DFT results

1. ordered Al0.75In0.25P [P-43m], under uniaxial strain of +1% in the [001] direction: GFN1-xTB (tight binding) volume per atom 23 Å^3/atom
2. ordered Mg0.5Zn0.5O [Pmn2_1], under uniaxial strain of -1% in the [010] direction: DFT (PBE) volume per atom 12 Å^3/atom